Simulation summary

| Formula | Symmetry | System | Theory | Remark | Result |
|---|---|---|---|---|---|
| AuCu2Zn | I4/mmm | (100) surface, 3.8 Å film | DFT-HSE06 | doubtful: the k-mesh, or the interpolation on it, may be too coarse | density of electronic states g(E) within roughly 0.2 eV on either side of the Fermi level 0.369 states/eV per atom |
| tetragonal Ba2 Co2 La1 O8 Ta1 | P4/mmm, #123 | neutral $\mathrm{Va_{O}}$ (next to 2 Co), 28-atom cell | DFT-PBEsol | - | density of electronic states g(E) within roughly 0.4 eV on either side of the Fermi level 0.428 states/eV per atom; spin polarization near E$_F$ -74.59 %; total spin moment per cell 8.29 Bohr magnetons; maximum local spin moment 1.931 Bohr magnetons |